PbZrO3 (Pbam), Sn on Pb's site, on the 4g site with 4 O neighbours at a mean 2.50 Å by r²SCAN => tin Bader net charge at a total defect charge of -4 -0.18 e